Simulation summary

Task: estimate the DD-PBE0 result for the N-for-O substitution in amorphous Ga-Zn oxide with 5 Ga to every 1 Zn (at an O site originally bonded to Ga at 1.85 Å, Ga at 1.85 Å, Ga at 1.89 Å) (remark: a learned potential made the glass; not checked against measurements, and a related check on crystals missed; a single hole may be bound too weakly; one site in one model).
Answer: effective correlation energy U -1.11 eV

Q: What does rev-vdW-DF2 give for MoOI4 on the Si-terminated (110) surface of Mo3Si?
A: The zero-point energy change on adsorption is 0.02 eV, the net Bader charge on the adsorbate is -1.69 e, the work function change on adsorption (one adsorbate per 1.35 nm²) is 0.63 eV and the highest harmonic wavenumber of the adsorbate is 560 cm-1.

Q: What does r2SCAN+rVV10//rev-vdW-DF2 give for the bond scission of adsorbed AlHF2 that gives AlF2* and H* on molybdenum (110) (remark: the same calculation in rev-vdW-DF2 missed its lab check; a bond is so stretched that an adsorbate may be little more than its pieces)?
A: The activation barrier from the adsorbed reactant is 0.03 eV.

Q: What does HSE06 give for Gd_Ga in cubic GaAs (neutral) (remark: from a small supercell, whose images affect the defect strongly)?
A: The distance from Gd to As (the 4 nearest As) is 2.72 Å and the stretching force constant between Gd and As (the 4 nearest As) is 7.7 eV/Å².

Task: estimate the scalar-relativistic r2SCAN result for an isolated pair of neutral Al and I atoms (lowest electronic state found, relative to the separate atoms) (remark: not checked against measurements).
Answer: interaction energy (0.25 Å apart) 7374.6 eV, interaction energy (0.3 Å apart) 4917.9 eV, interaction energy (0.35 Å apart) 3414.4 eV, interaction energy (0.4 Å apart) 2410.9 eV, interaction energy (0.45 Å apart) 1746.0 eV and interaction energy (0.5 Å apart) 1299.2 eV

Q: What does DD-r2SCAN give for C_i in monoclinic Ga2O3 (net spin 1 μB at charge +3 and 0 μB at charge +2, in a metastable form at charge +2) (remark: one charge is never the lowest (negative U); a lower electronic state was found; such values missed their lab check)?
A: The relaxation energy (charge +3, from the geometry of charge +2) is 2.33 eV and the relaxation energy (charge +2, from the geometry of charge +3) is 2.27 eV.

Task: estimate the r2SCAN+rVV10 result for wurtzite AlN with B on 8.33% of the cation sites ((0001) film at -3% biaxial strain, one quasi-random Al44B4N48 cell, single domain) (remark: not checked against measurements).
Answer: piezoelectric constant e33 0.70 C/m², piezoelectric constant e31 -0.73 C/m², piezoelectric constant e15 -0.50 C/m² and piezoelectric constant e31,f of a clamped film -0.91 C/m²

Task: estimate the HISS result for Cl on O's site in amorphous In-Ga-Zn oxide (In:Ga:Zn = 1:3:2) (at an O site originally bonded to Ga at 1.79 Å, Zn at 1.94 Å, Zn at 2.10 Å, In at 2.41 Å, Fermi level at the conduction band minimum, against ½Cl2 and ½O2) (remark: a learned potential made the glass; not checked against measurements; one site in one model).
Answer: formation energy (charge +1) 2.95 eV

Q: What does ωB97M-V//ωB97X-D3(BJ) give for dissociative electron attachment to gas-phase SiHFClI yielding F⁻ and SiHClI (remark: not checked against measurements)?
A: The thermochemical threshold energy at 0 K is 3.16 eV.

Task: estimate the r2SCAN+rVV10 result for the etch step (*O)2SiF2 + Cl2(g) → (*O)SiClF2 + *OCl (Cl2 breaking the Si-O back bond; once the site has reacted with 1 HF) on amorphous SiO2 with 1.4 free OH per nm² (at the Si that starts bonded to F at 1.58, F at 1.58, O at 1.59 and O at 1.60 Å, whose 1.59 Å bond breaks, 1.45 nm² cell) (remark: one patch of a glass that a learned potential made; one site of one small amorphous model; the surface is metastable, as it has a lower form).
Answer: zero-point correction to the activation barrier (from the adsorbed state) -0.02 eV, zero-point correction to the transition-state energy (relative to the separated reactants) 0.00 eV, zero-point correction to the adsorption energy before reaction 0.02 eV and zero-point correction to the reaction energy (from the separated reactants to the product) 0.00 eV

Task: estimate the scalar-relativistic r2SCAN result for a pair of neutral Ga and Tc atoms in vacuum (lowest electronic state found, classical scattering by the repulsive part of the potential, by centre-of-mass energy) (remark: not checked against measurements).
Answer: momentum-transfer cross section (at 100 eV) 4.24 Å², momentum-transfer cross section (at 300 eV) 2.64 Å², momentum-transfer cross section (at 1000 eV) 1.44 Å² and momentum-transfer cross section (at 3000 eV) 0.784 Å²

Q: What does transition-state theory on optB88-vdW//r2SCAN+rVV10 give for HfCl4 adsorbed on a full inhibitor layer of trimethoxy(propyl)silane (bound by Si(nPr)(OMe)3 + H* → SiC5H13O2* + CH4O; 2.3 per nm²), less one molecule per cell, on hydroxylated monoclinic ZrO2(-111), with 4.5 bridging OH per nm² (1.33 nm² cell) (remark: not checked against measurements; with estimated vibrations)?
A: The Arrhenius activation energy of molecular desorption (250 °C) is 2.93 eV, the log10 of the rate constant of molecular desorption in s⁻¹ (150 °C) is -17.6, the log10 of the rate constant of molecular desorption in s⁻¹ (250 °C) is -10.9 and the log10 of the rate constant of molecular desorption in s⁻¹ (350 °C) is -6.4.

Q: What does DD-PBE0 on HSE06 geometries give for Ni_i in 4H-SiC [P6_3mc, #186] (4H polytype, charge +2, spin 1, about C3v symmetry)?
A: The net spin on all the C atoms is 0.58 electrons, the net spin on all the Ni atoms is 1.20 electrons and the net spin on all the Si atoms is 0.22 electrons.

Task: estimate the r2SCAN + Boltzmann transport result for hcp Ru(0001) roughened by 0.5 monolayer of its own atoms on random lattice sites and then with 7.9 O atoms per nm², deposited at random and annealed (mean of 2 samples, 101 Å² surface cell) (remark: this method missed its lab check).
Answer: diffuseness 1 - p of electron scattering (share of drift momentum lost, 0 if specular) 0.842 and added resistivity times thickness per surface of a thick film 6.02 μΩ cm nm

Q: What does r2SCAN ΔSCF on r2SCAN+rVV10 geometries give for a C atom (bonded to 2 H, O and C; one of 4 alike) of intact adsorbed Si(OEt)4 on bare RuAl(110) (coverage 1.00 per nm²) (remark: its lab check passed, but had no case like this; at best metastable, as a reacted form is lower)?
A: The core-level C 1s binding energy (from the Fermi level, calibrated to one measured line) is 286.16 eV.

Task: estimate the HSE06 on r2SCAN+rVV10 geometries result for antipolar orthorhombic (Pbca) HfO2 with Pb on 9.38% of the cation sites and compensating vacancies on 4.69% of the O sites (stress-free, one quasi-random Hf29Pb3O61 cell) (remark: not checked against measurements).
Answer: calculated band gap (counting any defect levels) 3.83 eV